compound & system & functional & remark & result \\
\hline
bare Cu(111) & inhibitor layer of FC6H4NH2 (bound by FC6H4NH2 → C6H5NF* + ½ H2), 1.48 nm² cell & RPBE//r²SCAN+rVV10 & r2SCAN+rVV10 missed its lab check on layers' densities and losses & reaction energy per added molecule (from 4 to 4.7 per nm²) 2.28 eV \\
low-cristobalite SiO2(101) with single (non-geminal) silanols at an areal density of 4.9 nm⁻² & ordered monolayer of the silanetriol C12H28O3Si (O-H* + R-Si(OH)3 → O-Si(OH)2R* + H2O, R = dodecyl) & BEEF-vdW on rev-vdW-DF2 geometries & not checked against measurements; the silanes aren't cross-linked; a small difference, which magnifies errors & reaction energy per added molecule (on going from 2.45 to 4.90 per nm², negative if favourable) -0.9 eV \\
HfO2(001) (monoclinic, clean surface) & ordered monolayer of the sulfonic acid C8H18O3S (R-SO3H → RSO3* + H*, R = octyl, H* on a surface anion) & rev-vdW-DF2 & not checked against measurements; a small difference, which magnifies errors; at one density or more, includes a rearrangement of the surface & reaction energy per added molecule (on going from 2.53 to 3.79 per nm², negative if favourable) -3.2 eV \\
bare W(110) & inhibitor layer of dichlorodimethylsilane (bound by SiMe2Cl2 → SiC2H6* + 2 Cl*), 1.48 nm² cell & RPBE//r²SCAN+rVV10 & r2SCAN+rVV10 missed its lab check on layers' densities and losses; its electronic state is in doubt & reaction energy per added molecule (from 0 to 0.7 per nm²) -1.52 eV; reaction energy per added molecule (from 0.7 to 1.3 per nm²) -1.44 eV; reaction energy per added molecule (from 1.3 to 2 per nm²) -0.76 eV; reaction energy per added molecule (from 2 to 2.7 per nm²) 2.28 eV \\
adsorbate-free α-Al2O3(0001) & ordered monolayer of the thiol C12H26S (R-SH → RS* + H*, R = dodecyl, H* on a surface anion) & optB88-vdW on rev-vdW-DF2 geometries & not checked against measurements; a small difference, which magnifies errors & reaction energy per added molecule (on going from 2.56 to 3.41 per nm², negative if favourable) -2.8 eV; reaction energy per added molecule (on going from 3.41 to 5.11 per nm², negative if favourable) -2.8 eV \\